Computed values

With DFT (PBEsol), we obtain for zinc replacing yttrium in yttrium aluminum nitride (YAlN₂) in R3̄m, No. 166 (1 out of 7) (remark: doubtful) a net spin magnetization integrated over the cell of 0.478 μ_B and a largest local magnetic moment (spin contribution) of 0.046 μ_B.

With DFT (PBEsol), we obtain for nitrogen replacing oxygen (site 2 of 3) in TiGe₃O₈ in C2/m, No. 12 (N doping level: 6.25%) a net spin magnetization integrated over the cell of 1 μ_B.

Calculations on a neutral carbon monovacancy in spherocobaltite (CoCO₃) (30 atoms per supercell) with DFT (PBEsol) (remark: not the ground state) yield a net spin magnetization integrated over the cell of 15.92 μ_B and a largest local magnetic moment (spin contribution) of 2.328 μ_B.

Calculations on copper replacing magnesium in alpha-MgH₂ (1 out of 16) with DFT (PBEsol) yield a net spin magnetization integrated over the cell of 1 μ_B and a largest local magnetic moment (spin contribution) of 0.345 μ_B.

With DFT (PBEsol), we obtain for a neutral N interstitial in Sc3InN4 in Cmmm (32-atom cell) a net spin magnetization integrated over the cell of 1 μ_B and a largest local magnetic moment (spin contribution) of 0.224 μ_B.

Calculations on a neutral aluminum monovacancy (site 1 of 2) in InAl₂BP₄ in P3m1, No. 156 (32 atoms per supercell) with DFT (PBE) (remark: doubtful: the moment doesn't fit the electron count, so bands are partly filled on this k-mesh) yield a net spin magnetization integrated over the cell of 0.544 μ_B and a largest local magnetic moment (spin contribution) of 0.047 μ_B.

Calculations on a neutral Hf vacancy in HfO2 in Pbca (24-atom cell) with DFT (PBE) yield a net spin magnetization integrated over the cell of 4.001 μ_B and a largest local magnetic moment (spin contribution) of 0.555 μ_B.

Calculations on a neutral aluminum monovacancy (site 1 of 3) in indium aluminum oxide (InAl₃O₆) in R3, No. 146 (40 atoms per supercell) with rVV10 yield a net spin magnetization integrated over the cell of 2.999 μ_B and a largest local magnetic moment (spin contribution) of 0.348 μ_B.

Calculations on germanium replacing phosphorus (site 1 of 2) in In₄P₃As in I4̄2m, No. 121 (1 out of 12) with r2SCAN meta-GGA (remark: doubtful) yield a net spin magnetization integrated over the cell of 0.339 μ_B and a largest local magnetic moment (spin contribution) of 0.078 μ_B.

With RPBE, we obtain for a neutral oxygen monovacancy in nickel oxide (NiO) in R3̄m, No. 166 (28 atoms per supercell) a net spin magnetization integrated over the cell of 0.000 μ_B and a largest local magnetic moment (spin contribution) of 1.373 μ_B.

Calculations on a neutral scandium monovacancy (site 2 of 3) in scandium aluminum nitride (Sc₇AlN₈) in Cmmm, No. 65 (32 atoms per supercell) with DFT (PBE) (remark: doubtful: the moment doesn't fit the electron count, so bands are partly filled on this k-mesh) yield a net spin magnetization integrated over the cell of 0.853 μ_B and a largest local magnetic moment (spin contribution) of 0.101 μ_B.

With HSE06+D3(BJ), we obtain for zinc replacing indium in indium aluminum nitride (InAlN₂) in R3m, No. 160 (1 out of 7) (remark: doubtful) a net spin magnetization integrated over the cell of 0.000 μ_B and a largest local magnetic moment (spin contribution) of 0.000 μ_B.